Computed values

WMo2 (space group P-3m1), (0001) surface, 5.4 Å film; GGA-PBEsol; surface formation energy: 3.49 J/m2